DFT results

PBEsol ΔSCF on r2SCAN+rVV10 geometries run on Co(0001) (clean surface), surface Co atom (bonded to H and 9 Co, and to Si of the adsorbate; 0.1 Å above the adsorbate-free surface's top heavy atom) beside reacted SiHMe3 (split into C3H9Si (on Co) and H (on Co)), coverage 1.19 × 10¹⁴ cm⁻² (remark: its lab check passed, but had no case like this; other products may be lower; about the mean of a spin-split line) finished: core-level Co 2p3/2 binding-energy shift (relative to the substrate's own line) = -0.20 eV